First-principles data

a fit to the RPA's screening (on r2SCAN's bands) run on SrAl4O7 [C2/c] finished: inverse range of the screening = 1.36 Å⁻¹
a fit to the RPA's screening (on r2SCAN's bands) run on NbO(AsO4) [P4/n] finished: inverse range of the screening = 1.37 Å⁻¹
a fit to the RPA's screening (on r2SCAN's bands) run on MgPdF6 [Fm-3m] finished: inverse range of the screening = 1.32 Å⁻¹
a fit to the RPA's screening (on r2SCAN's bands) run on LaF3 [P6_3/mmc] finished: inverse range of the screening = 1.48 Å⁻¹
a fit to the RPA's screening (on r2SCAN's bands) run on ZnZrCl6 [P-31c] finished: inverse range of the screening = 1.28 Å⁻¹
a fit to the RPA's screening (on r2SCAN's bands) run on CdZnTe2 [I-42d] finished: inverse range of the screening = 1.15 Å⁻¹
a fit to the RPA's screening (on r2SCAN's bands) run on Zn4TeSe3 [R3m] finished: inverse range of the screening = 1.21 Å⁻¹
a fit to the RPA's screening (on r2SCAN's bands) run on fluorite CdF2 finished: inverse range of the screening = 1.48 Å⁻¹
a fit to the RPA's screening (on r2SCAN's bands) run on wurtzite GaAs [P6_3mc] finished: inverse range of the screening = 1.20 Å⁻¹
a fit to the RPA's screening (on r2SCAN's bands) run on TaSb3O7 [P1] finished: inverse range of the screening = 1.32 Å⁻¹
a fit to the RPA's screening (on r2SCAN's bands) run on SrCuScTe3 [Cmcm] finished: inverse range of the screening = 1.22 Å⁻¹
a fit to the RPA's screening (on r2SCAN's bands) run on ZrCuSiAs-type LaZnAsO finished: inverse range of the screening = 1.30 Å⁻¹
a fit to the RPA's screening (on r2SCAN's bands) run on BaAu2SiSe4 [I222] finished: inverse range of the screening = 1.22 Å⁻¹
a fit to the RPA's screening (on r2SCAN's bands) run on GaAsF6 [R-3] finished: inverse range of the screening = 1.37 Å⁻¹
a fit to the RPA's screening (on r2SCAN's bands) run on CaSe [F-43m] finished: inverse range of the screening = 1.12 Å⁻¹
a fit to the RPA's screening (on r2SCAN's bands) run on ZnSiAsP [I2_12_12_1] finished: inverse range of the screening = 1.24 Å⁻¹
a fit to the RPA's screening (on r2SCAN's bands) run on YVO4 [I4_1/amd] finished: inverse range of the screening = 1.39 Å⁻¹
a fit to the RPA's screening (on r2SCAN's bands) run on Ca4ZnO5 [R-3m] finished: inverse range of the screening = 1.45 Å⁻¹
a fit to the RPA's screening (on r2SCAN's bands) run on CaZn(AsO4)(OH) [P2_12_12_1] finished: inverse range of the screening = 1.43 Å⁻¹
a fit to the RPA's screening (on r2SCAN's bands) run on AgIn5Se8 [P-42m] finished: inverse range of the screening = 1.17 Å⁻¹
a fit to the RPA's screening (on r2SCAN's bands) run on Cd3Nb6O11 [P-3m1] finished: inverse range of the screening = 1.40 Å⁻¹
a fit to the RPA's screening (on r2SCAN's bands) run on Ga4GeSb2Te [I-4] finished: inverse range of the screening = 1.15 Å⁻¹
a fit to the RPA's screening (on r2SCAN's bands) run on Lu3SbO7 [Cmcm] finished: inverse range of the screening = 1.47 Å⁻¹
a fit to the RPA's screening (on r2SCAN's bands) run on cubic SrSnO3 finished: inverse range of the screening = 1.44 Å⁻¹
a fit to the RPA's screening (on r2SCAN's bands) run on CaPbTeO6 [P312] finished: inverse range of the screening = 1.38 Å⁻¹
a fit to the RPA's screening (on r2SCAN's bands) run on Cu2CdSiSe4 [P-42m] finished: inverse range of the screening = 1.23 Å⁻¹
a fit to the RPA's screening (on r2SCAN's bands) run on PaCl4F [I4/m] finished: inverse range of the screening = 1.26 Å⁻¹
a fit to the RPA's screening (on r2SCAN's bands) run on MgZn2Te3 [Cc] finished: inverse range of the screening = 1.14 Å⁻¹
a fit to the RPA's screening (on r2SCAN's bands) run on Li3VS4 [I-42m] finished: inverse range of the screening = 1.19 Å⁻¹
a fit to the RPA's screening (on r2SCAN's bands) run on scheelite SrWO4 [I4_1/a] finished: inverse range of the screening = 1.40 Å⁻¹
a fit to the RPA's screening (on r2SCAN's bands) run on Cu4HfTe4 [P-43m] finished: inverse range of the screening = 1.24 Å⁻¹
a fit to the RPA's screening (on r2SCAN's bands) run on In2TeS2 [I4_1md] finished: inverse range of the screening = 1.16 Å⁻¹